First-principles data

According to r²SCAN, an O atom (neighbours In at 2.06 Å (which has 4 O), In at 2.09 Å (6 O), Zn at 2.14 Å (5 O); 3.47 Å from the defect) at an O vacancy holding one H (charge 0; as H on metal; the missing O was bonded to 1 In, 1 Ga and 1 Zn; nearest metals Zn at 1.7 Å, In at 2.1 Å, Ga at 2.5 Å, Zn at 3.2 Å and Zn at 3.5 Å) in amorphous InGaZnO4 generated with a cooling rate of 270 K/ps (remark: not checked against measurements; a learned potential made the glass; this form is never the stable one in HSE06) has an isotropic ¹⁷O hyperfine coupling of -64.0 MHz, a principal ¹⁷O hyperfine value (smallest in size) of -41.0 MHz, a principal ¹⁷O hyperfine value (middle in size) of -42.0 MHz and a principal ¹⁷O hyperfine value (largest in size) of -108 MHz. At the HSE06 ΔSCF on r²SCAN+rVV10 geometries level, a surface F atom (bonded to 2 Hf; 1.6 Å below the surface's top heavy atom; one of 7 alike) of a-HfO2 with F coverage of 6.7 nm⁻² (remark: its lab check passed, but had no case like this; one small patch, and a learned potential made the glass; the surface is metastable, as it has a lower form) shows a core-level F 1s binding energy (from the vacuum level, calibrated to one measured line) of 691.20 eV. At the r²SCAN+rVV10 level, the etch step (*O)3Si(OCH3) + H2O(g) → (*O)2Si(OCH3)(OH) + *OH (H2O breaking the Si-O back bond) on single-silanol-terminated (101) surface of α-cristobalite SiO2 with a hydroxyl density of 4.9 nm⁻² (1.63 nm² cell) (remark: this method missed its lab check on barriers) shows an activation barrier (from the adsorbed state) of 1.81 eV, a transition-state energy (relative to the separated reactants) of 1.08 eV and a reverse barrier of 0.54 eV. At the harmonic transition-state theory on RPBE//rev-vdW-DF2 level, the reaction Mo(N(CH3)2)2(NH2)* → Mo(N(CH3)2)(NH2)* + N(CH3)2* on Mo/N-terminated β-Mo2N(001) shows a log10 of the forward rate constant in s⁻¹ (200 °C) of -1.3, a log10 of the forward rate constant in s⁻¹ (300 °C) of 0.9, a log10 of the forward rate constant in s⁻¹ (400 °C) of 2.4 and a log10 of the backward rate constant in s⁻¹ (300 °C, per site at unit coverages) of 3.9.